Simulation summary

In₂Ga₃AlAs₅P in P1 by PBE+D3 → harmonic mean of the directional hole effective masses 0.072 m_e
tellurium (001) surface in Pm3̄m, 9.6 Å thin film by r²SCAN → work function φ 4.48 eV; vs lab value: Te (A8, P3121): work function 4.73 eV (thermionic)